Calculated properties

Formula	Symmetry	System	Functional	Remark	Result	experiment
KCdBiCl6	P312	(11-20) surface, 3.5 Å film	AM05	-	electron affinity 4.1 eV	-
AgIn	P21/m	(100) surface, 9.7 Å film	r²SCAN	doubtful	density of states within about 0.2 eV of the Fermi level 0.315 states/eV per atom	-
pyrochlore La₂Sn₂O₇	-	substitutional lutetium impurity at the lanthanum site, 1 of 8 replaced	GGA-PBEsol	-	substitution energy 0.2 eV	-
SrMg2PtGa	I4mm	-	GGA-PBEsol	-	lowest optical phonon at the zone centre (negative if imaginary) 80.27 cm⁻¹	-
Rh₂Pt	P3̄m1	neutral platinum antisite on the rhodium site, supercell size: 27 atoms	r²SCAN	-	mean outward shift of the defect site's first shell of neighbours 0.018 Å; largest shift of a host atom 0.021 Å	-
double perovskite La₂MnNiO₆	P2₁/c	neutral oxygen vacancy (site 1 of 3), supercell size: 40 atoms	r²SCAN	-	net spin moment of the cell 20 μB; largest spin moment on one atom 3.225 μB	-
PtNi₆Ge	P6̄m2	neutral nickel vacancy (site 1 of 2), supercell size: 24 atoms	r²SCAN	-	mean outward shift of the defect site's first shell of neighbours -0.024 Å; largest shift of a host atom 0.047 Å	-
ordered Sc₀.₁₂₅In₀.₅Ga₀.₃₇₅N	Cm	substitutional zinc impurity at the indium site (site 2 of 4), 1 of 8 replaced	r²SCAN	-	substitution energy 1.3 eV	-
ordered VSnS₂.₅Se₁.₅	Pm	substitutional arsenic impurity at the selenium site (site 2 of 3), 1 of 6 replaced	r²SCAN	doubtful: it includes the strain energy of another functional's geometry	substitution energy 1.1 eV	-
In₂GaAs₂Sb(100) surface	I4̄m2	8.6-Å-thick slab	HSE	-	electron affinity 3.8 eV	-
Zn₂SnSe₄	I4̄2m	substitutional antimony impurity at the tin site, 1 of 5 replaced	SevenNet-l3i5 (machine-learned potential)	-	substitution energy 0.8 eV	-
LiSrP	Pnma	-	WC	-	hole mass (harmonic mean over directions) 0.367 m_e	-
TiPtSe₄	C2/m	atomically thin sheet, N = 3 layers	r²SCAN+D3(BJ)	-	ionization potential 5.5 eV	-
Y₂SiS	I4₁/amd	substitutional chlorine impurity at the sulfur site, x_Cl = 6.25%	HSE	-	density of states within about 0.4 eV of the Fermi level 0.126 states/eV per atom	-
InSbO₃	R3̄	atomically thin sheet, 1 layer thick	rev-vdW-DF2	-	electron affinity 2.5 eV	-
InBi₂Se₄	R3̄m	atomically thin sheet, 1 layer thick	r²SCAN+D3(BJ)	-	density of states within about 0.2 eV of the Fermi level 0.682 states/eV per atom	-
ordered Sr₀.₅Ca₀.₅Ge₂O₅	P1	-	LDA	-	mean electron effective mass 0.34 electron masses	-
W₄MnCr₇Ge₂Si₂	Fmm2	-	HSEsol	-	density of states within about 0.4 eV of the Fermi level 0.317 states/eV per atom; spin polarisation near the Fermi level 12.46 %; largest spin moment on one atom 3.451 μB	-
Ta₄Nb₂C₃	P31m	neutral interstitial nitrogen, supercell size: 27 atoms	optPBE-vdW	-	density of states within about 0.4 eV of the Fermi level 0.349 states/eV per atom	-
HfVSe₃Te	Cm	atomically thin sheet, N = 2 layers	HSE06+D3(BJ)	-	net magnetic moment 0.3 μB per atom	-
CdSn₄Te₅(100) surface	I4	9.8-Å-thick slab	HISS	-	theoretical band gap 0.5 eV	-
GeBi₄Te₇	P3̄m1	substitutional strontium impurity at the bismuth site (site 2 of 2), 1 of 16 replaced	rVV10	-	substitution energy -2.1 eV	-
Al2In2BN2As3	Pm	-	HSE	doubtful: it includes the strain energy of another functional's geometry	energy of mixing from In4BN2As3 and Al4BN2As3 in the R3m structure 5.160 meV/atom	-
TaTi₅C₄Si₂	P3̄m1	-	HISS	-	density of states within about 0.4 eV of the Fermi level 0.249 states/eV per atom	-
BeSe	P3̄m1	substitutional sulfur impurity at the selenium site, 1 of 18 replaced	LDA	-	theoretical widest gap near the Fermi level 2.819 eV; theoretical gap between filled and empty levels 2.819 eV	undoped BeSe (F-43m): band gap = 4.2 eV
2H-CuAlO₂	P6₃/mmc	substitutional indium impurity at the copper site, 1 of 8 replaced	HSE	doubtful: it includes the strain energy of another functional's geometry	substitution energy 1.5 eV	-
CeRuSn(001) surface	C2/m	9.6-Å-thick slab	HSE	-	theoretical band gap 0.0 eV	-
NaLa2TaO6	R3	neutral La vacancy (site 1 of 2), 30-atom cell	B3PW91	-	net spin moment of the cell 3 μB	-
Cs₂PdI₂Br₄	I4/mmm	substitutional selenium impurity at the bromine site, 1 of 16 replaced	HSE	doubtful: it includes the strain energy of another functional's geometry	substitution energy 1.9 eV	-
AgCuHgSnTe₄	I4̄	neutral mercury vacancy, supercell size: 32 atoms, reference: pure elements	HSE	doubtful: it includes the strain energy of another functional's geometry	formation energy 1.9 eV	-
NiCo2Si2	Pmma	-	r²SCAN	-	volume 11 Å³ per atom	-
K₂PbSn₂Se₄	C2/m	-	LDA	doubtful: it includes the strain energy of another functional's geometry	formation energy -0.7 eV per atom	-